Computed values

Calculations on GaSi2Se in P3m1 with r2SCAN+rVV10 yield a lattice thermal conductivity along the a axis at 300 K from the Boltzmann transport equation with r2SCAN of 32.63 W m-1 K-1, a phonon thermal conductivity along b at 300 K from r²SCAN Boltzmann transport calculations of 32.63 W m-1 K-1, a phonon thermal conductivity along the c axis at 300 K from r2SCAN Boltzmann transport calculations of 0.93 W m-1 K-1, a Λ_50 at 300 K (phonon BTE, r2SCAN) of 94.9 nm, a r2SCAN-BTE orientationally averaged lattice thermal conductivity at 300 K in the isotopically pure limit of 23.88 W m-1 K-1 and a four-phonon scattering rate of heat-carrying phonons normalized to their total rate at 300 K (Boltzmann equation, r2SCAN functional) of 6.8 %.

Calculations on a (1 1 0)-oriented La3Ag surface in P4/mmm with r2SCAN meta-GGA yield a surface energy γ of 0.71 J m-2.

With r2SCAN meta-GGA, we obtain for Sm2GeO5 in P21/c a K_0 of 132 GPa.

Calculations on the (211) surface of Zr6ReOs2 in I4/mcm with r2SCAN meta-GGA yield a surface energy γ of 2.03 J m-2.

Calculations on KTlSe in Pmn21 with r2SCAN+rVV10 yield a theoretical density of 5.17 g cm⁻³, an energy relative to competing phases of 49 meV atom⁻¹ and a cohesive energy E_c of 2.82 eV/atom.

With r2SCAN meta-GGA, we obtain for MnCo4 in R-3m a cell volume per atom of 11.4 Å³/atom.

Calculations on RbTl3Cu4O4 in Cm with r2SCAN+U yield a heat of formation of -0.76 eV/atom.

Calculations on TiSnWO6 in P21/c with r2SCAN meta-GGA yield a K_0 of 122 GPa.

Calculations on Hg2MnTe3 in Imm2 with r2SCAN meta-GGA yield a heat of formation of -0.33 eV/atom.

Calculations on YScTe2Se2 in P21/c with r2SCAN meta-GGA yield a G of 22 GPa and a tensile modulus of 55 GPa.

With HSEsol, we obtain for ordered Mg0.5Hg0.5S in R-3m a computed minimum direct energy gap of 2.97 eV, a computed band gap including spin-orbit coupling of 2.35 eV, a theoretical density of 5.07 g cm⁻³ and an energy relative to competing phases of 86 meV atom⁻¹.

With r2SCAN meta-GGA, we obtain for Zr6RuSi2 in P-62m a cell volume per atom of 19.7 Å³/atom.